Simulation summary

SevenNet-l3i5 (machine-learned potential) gives Ti5Mo4Fe intermetallic in #123 an elastic stiffness coefficient c44 of 45.68 GPa, a ν_H of 0.390, a polycrystalline longitudinal elastic wave velocity v_l of 6.048 km/s, a transverse sound velocity v_t of the polycrystalline aggregate of 2.566 km/s and a θ_D from the mean sound velocity of 348.0 K.
rMS-RPBEl predicts that PdNi6Co3Sn2 intermetallic in #164 has a magnetic moment per atom of 0.57 Bohr magnetons per atom.
PET-OMat-S (machine-learned potential) gives InGa5AsSb5 in P3m1 (+2.4% uniaxial strain along [0001]) an E_strained − E_unstrained of 4.524 meV/atom and an axial stress under uniaxial loading (tensile positive) of 1.962 GPa.
MS2 gives Sr2Zn3Ga4Pb intermetallic in #115 a DOS within ~0.2 eV of E_F of 0.334 states/eV per atom.
GAM gives CSi5 in R32 a formation energy per atom of 0.33 eV atom⁻¹.
HSE12 predicts that orthorhombic PdSi (under an applied pressure of 3 GPa) has a DOS within ~0.2 eV of E_F of 0.174 states/eV per atom.
HSE06 hybrid DFT gives Li3SbO4 in #12 (remark: doubtful) a m_h* (harmonic average over directions) of 1.997 m0.
r2SCAN meta-GGA predicts that ordered Ag4Al1.5Ga1.5 in #6 (ordered, space group Pm, 42% unlike pairs) has a DOS within ~0.4 eV of E_F of 0.270 states/eV per atom and an energy measured from that of the Pm ordering with an unlike-pair fraction of 67% of -2.490 meV/atom.